Computed values

compound, symmetry, case, method, remark, result, lab value
CoAl(BO3)2, R-3, "temperature: 300, grain: 20, mass of: Al, mass: 69.7", "Boltzmann equation in r²SCAN+U, with Al's mass set to 69.7", -, "share of the lattice thermal conductivity that is tunnelling between modes at 300 K by the Boltzmann equation in r2SCAN+U, with one element's mass changed 1.00 %; share of the heat-carrying phonons' scattering that is by four-phonon collisions at 300 K by the Boltzmann equation in r2SCAN+U, with one element's mass changed 2.0 %; free path beyond which half of the heat is carried at 300 K by the Boltzmann equation in r2SCAN+U, with one element's mass changed 99.8 nm; lattice thermal conductivity along a at 300 K by the Boltzmann equation in r2SCAN+U, with one element's mass changed 38.80 W/(m K); lattice thermal conductivity along b at 300 K by the Boltzmann equation in r2SCAN+U, with one element's mass changed 38.80 W/(m K); lattice thermal conductivity along c at 300 K by the Boltzmann equation in r2SCAN+U, with one element's mass changed 33.90 W/(m K)", -
Cs2LiAsO3, P21/m, (10-1) surface, r2SCAN meta-GGA, -, surface energy 0.17 J/m², -
tetragonal TlInTe₂, I4/mcm, temperature: 300, Boltzmann equation in r²SCAN+rVV10, -, "mean lattice thermal conductivity at 300 K by the Boltzmann equation in r2SCAN 0.54 W/(m K); lattice thermal conductivity in its worst direction at 300 K by the Boltzmann equation in r2SCAN 0.31 W/(m K); ratio of the best direction's lattice thermal conductivity to the worst's at 300 K by the Boltzmann equation in r2SCAN 3.21; mean width of the phonons, as a share of their frequency, at 300 K by the Boltzmann equation in r2SCAN 6.03 %; share of the lattice thermal conductivity that is tunnelling between modes at 300 K by the Boltzmann equation in r2SCAN 11.36 %", "thermal conductivity = 0.46 W/(m K) (303 K, lattice part)"
CuBe₃CoO₅, R3m, -, r²SCAN+U, -, shear modulus 114 GPa; Young's modulus 290 GPa, -
Li₇NbO₆, R3, -, r2SCAN meta-GGA, -, volume 9.1 Å³ per atom, -
InTaS2, P63/mmc, -, r2SCAN meta-GGA, -, "spin polarisation of the current, negative for the minority spin 0.00 %; lowest plasma frequency of any direction 2.44 eV; highest plasma frequency of any direction 3.21 eV; resistivity times mean free path 25.5 10⁻¹⁶ Ω m²; resistivity times mean free path, along the best axis 21.7 10⁻¹⁶ Ω m²; resistivity times mean free path, along the worst axis 39.3 10⁻¹⁶ Ω m²", -
CrRh₃O₆, R3, temperature: 300, r2SCAN meta-GGA, without scattering by spins, lattice thermal conductivity in its best direction at 300 K by the Boltzmann equation in r2SCAN 58.21 W/(m K); mean lattice thermal conductivity with one isotope of each element at 300 K by the Boltzmann equation in r2SCAN 55.87 W/(m K); lattice thermal conductivity along a at 300 K by the Boltzmann equation in r2SCAN 54.49 W/(m K); lattice thermal conductivity along b at 300 K by the Boltzmann equation in r2SCAN 54.49 W/(m K); lattice thermal conductivity along c at 300 K by the Boltzmann equation in r2SCAN 58.21 W/(m K), -
CuBe2GaSe4, I-4, -, r²SCAN+rVV10, -, formation energy -0.73 eV per atom, -
BiGaO₄, Cmmm, (331) face, r2SCAN meta-GGA, -, surface energy 0.85 J/m², -
SrCaPt₂Cd, Pnma, -, "phonons alone in r²SCAN, at 300 K", -, mean free path of electrons at 300 K in r2SCAN 6.9 nm, -
HoRu₃B₂, P6/mmm, -, r2SCAN meta-GGA, -, density 10.45 g/cm³; energy above competing phases -7 meV/atom; states at Fermi level 0.59 per eV per atom, -
Sc2AsTe, R-3m, spin-orbit: if heavy, "the Boltzmann equation for a metal (r²SCAN, scaled by Ziman's formula, with PBEsol's spin-orbit correction)", -, "phonon-limited resistivity at 77 K by Ziman's formula in r2SCAN, with any correction for spin-orbit coupling 3.62 μΩ cm", -
Ca₄ZrTiNb₂O₁₂, P-1, -, r2SCAN meta-GGA, -, largest atomic moment 0.59 μB; magnetisation 0.09 T; size of the spin polarisation at Fermi level 74 %; lead of parallel spins over the best other order 19 meV per magnetic atom, -
GaO, P4₂/m, -, r2SCAN meta-GGA, -, density 4.29 g/cm³; energy above competing phases 39 meV/atom; cohesive energy 4.57 eV/atom, -
BiNOF₆, P-1, -, HSE06 hybrid DFT, -, theoretical least direct gap 4.94 eV, -
Li₂MgSe₂, P-3m1, "bands: hse06, direction: fastest, kelvin: 300, field: 100, length: 50", ensemble Monte Carlo (on r²SCAN's valleys corrected by HSE06), with couplings borrowed from higher states, mean velocity of electrons over their first 50 nm at 100 kV/cm 0.82 10⁷ cm/s; electron mobility along the field by Monte Carlo 110 cm²/(V s), -
MgNb₂O₄, Pnnm, -, r²SCAN+rVV10, -, density 5.88 g/cm³; energy above competing phases -17 meV/atom; cohesive energy 6.62 eV/atom, -
CaCu₂Si, P6₃/mmc, spin-orbit: if heavy, "phonons alone in r²SCAN, at 300 K", -, "phonon-limited resistivity at 300 K 12.35 μΩ cm; mean free path of electrons at 300 K in r2SCAN, with any correction for spin-orbit coupling 11.7 nm", -
Na₂CuTiO₄, C2/m, -, "HSE06, on the structure from r²SCAN+U", -, electronic permittivity 4.06, -
β-Zn3(PO4)2, P21/c, temperature: 300, r2SCAN meta-GGA, -, lattice thermal conductivity in its best direction at 300 K by the Boltzmann equation in r2SCAN 1.60 W/(m K); mean lattice thermal conductivity with one isotope of each element at 300 K by the Boltzmann equation in r2SCAN 1.41 W/(m K); share of the heat-carrying phonons' scattering that is by four-phonon collisions at 300 K by the Boltzmann equation in r2SCAN 14.7 %; free path beyond which half of the heat is carried at 300 K by the Boltzmann equation in r2SCAN 11.6 nm; lattice thermal conductivity along a at 300 K by the Boltzmann equation in r2SCAN 1.32 W/(m K); lattice thermal conductivity along b at 300 K by the Boltzmann equation in r2SCAN 1.30 W/(m K), -
Be4WO7, F-43m, "temperature: 300, mass of: W, mass: 127.6", "Boltzmann equation in the hybrid HSE06, with W's mass set to 127.6", -, "mean lattice thermal conductivity at 300 K by the Boltzmann equation in HSE06, with one element's mass changed 44.78 W/(m K); lattice thermal conductivity in its best direction at 300 K by the Boltzmann equation in HSE06, with one element's mass changed 44.78 W/(m K); lattice thermal conductivity in its worst direction at 300 K by the Boltzmann equation in HSE06, with one element's mass changed 44.78 W/(m K); ratio of the best direction's lattice thermal conductivity to the worst's at 300 K by the Boltzmann equation in HSE06, with one element's mass changed 1.00; mean lattice thermal conductivity with one isotope of each element at 300 K by the Boltzmann equation in HSE06, with one element's mass changed 45.66 W/(m K); mean width of the phonons, as a share of their frequency, at 300 K by the Boltzmann equation in HSE06, with one element's mass changed 0.60 %", -
KTlGa₂Te₃, P2/m, -, r²SCAN+rVV10, -, shear modulus 14 GPa; Young's modulus 35 GPa, -
ZrNbO₃N, P2₁/c, -, HSE06 hybrid DFT, -, static dielectric constant 30.3, -
ThZnSiO, P4/nmm, -, HSE06 hybrid DFT, -, net magnetic moment 0.00 μB per atom, -
SiS₂, P2₁/c, -, ensemble Monte Carlo (on r²SCAN's valleys corrected by HSE06), -, drift velocity of electrons at 20 kV/cm 0.29 10⁷ cm/s, -
L-SbOF, -, (301) face, r2SCAN meta-GGA, -, surface energy 0.12 J/m², -
KLi₂BaBi₂Te₂, P4mm, -, r²SCAN+rVV10, -, theoretical band gap 0.00 eV, -
ScZrC₂, R-3m, -, r2SCAN meta-GGA, -, net magnetic moment 0.00 μB per atom, -
trirutile Cr₂TeO₆, -, -, r²SCAN+U, -, formation energy -1.91 eV per atom, -
Ir2B, P63/mmc, -, "Eliashberg theory (on r²SCAN's linear response, with PBEsol's spin-orbit correction)", -, "Sommerfeld coefficient γ in r2SCAN, with any correction for spin-orbit coupling 7.47 mJ/(mol K²); superconducting temperature by anisotropic Eliashberg theory in r2SCAN, with any correction for spin-orbit coupling 4.4 K; electron-phonon coupling λ 0.71; superconducting temperature by isotropic Eliashberg theory 4.0 K; spread of the superconducting gap over the Fermi surface in r2SCAN, with any correction for spin-orbit coupling 44 %; London penetration depth without defects in r2SCAN, with any correction for spin-orbit coupling 36 nm", -
Cs₃AsS₃, P2₁3, temperature: 300, Boltzmann equation in r²SCAN+rVV10, -, "mean width of the phonons, as a share of their frequency, in r2SCAN with dispersion forces at 300 K 14.8 %", -
1T-TiSe2, P-3m1, -, r²SCAN+D4, -, density 5.10 g/cm³; energy above competing phases -42 meV/atom; states at Fermi level 0.16 per eV per atom, density = 5.26 g/cm³ (hexagonal)